| Crystal | Space group | Theory | Result |
|---|---|---|---|
| Cr3Ir4Ni | I4/mmm, No. 139 | r²SCAN | mean Cr Bader volume 9.3 Å³; mean Ni Bader volume 10.2 Å³; mean Ir Bader volume 17.0 Å³ |
| BaH2O14P4Si | P-1, No. 2 | r²SCAN | mean Ba Bader volume 25.6 Å³; mean H Bader volume 1.3 Å³; mean Si Bader volume 2.4 Å³; mean P Bader volume 2.8 Å³; mean O Bader volume 15.3 Å³ |
| InN2Y3 | P63/mmc, No. 194 | r²SCAN | mean Y Bader volume 15.0 Å³; mean In Bader volume 35.8 Å³; mean N Bader volume 16.5 Å³ |
| Ca2VO3(AsO4) | Cm | r²SCAN | mean Ca Bader volume 12.5 Å³; mean V Bader volume 7.4 Å³; mean As Bader volume 7.5 Å³; mean O Bader volume 17.2 Å³ |
| Ti2CrSi6 | C222 | r²SCAN | mean Ti Bader volume 9.4 Å³; mean Cr Bader volume 10.8 Å³; mean Si Bader volume 14.8 Å³ |
| NaCuHfS3 | P21/m | r²SCAN | mean Na Bader volume 9.8 Å³; mean Cu Bader volume 12.2 Å³; mean Hf Bader volume 12.2 Å³; mean S Bader volume 28.3 Å³ |
| Ba6MgSr5 | Immm, No. 71 | r²SCAN | mean Ba Bader volume 50.9 Å³; mean Sr Bader volume 64.5 Å³; mean Mg Bader volume 70.4 Å³ |
| Hf2NbPt | P4/mmm | r²SCAN | mean Hf Bader volume 15.3 Å³; mean Nb Bader volume 20.6 Å³; mean Pt Bader volume 24.1 Å³ |
| Ni4Pd2V | P1, No. 1 | r²SCAN | mean V Bader volume 9.3 Å³; mean Ni Bader volume 11.3 Å³; mean Pd Bader volume 15.0 Å³ |
| Ru4Sc3Th | R-3m, No. 166 | r²SCAN | mean Th Bader volume 20.0 Å³; mean Sc Bader volume 10.2 Å³; mean Ru Bader volume 22.5 Å³ |
| Mg2PtSn2 | P-1, No. 2 | r²SCAN | mean Mg Bader volume 7.1 Å³; mean Pt Bader volume 33.1 Å³; mean Sn Bader volume 31.3 Å³ |
| MnP2S6 | C2 | r2SCAN+rVV10 | mean Mn Bader volume 9.7 Å³; mean P Bader volume 10.8 Å³; mean S Bader volume 26.2 Å³ |